Simulation summary

HgCd4Te5 in R3m
functional: r2SCAN+rVV10
cell volume per atom: 34.7 Å³/atom

Sr₈PbCu₇F₃₂ in Immm, orthorhombic
functional: r2SCAN+U
remark: the magnetic order is undecided
highest magnetic moment on any atom: 0.80 μB
magnetic polarization J: 0.02 T
ferromagnetic stabilization energy relative to the lowest competing magnetic order: 0.0 meV per magnetic atom

Ti₃Cu₄Al₂(10-10) surface in P-3m1, trigonal
functional: DFT (r2SCAN)
specific surface energy: 1.91 J/m2

Hf4Zr3C4N4 in C2/m, no spin
functional: DFT (r2SCAN)
cell volume per atom: 12.9 Å³/atom